{"compound": "ScGaS3", "space_group": "No. 36", "method": "perturbation theory (r2SCAN)", "electronic contribution to the dielectric constant as entered in AMSET": 6.0}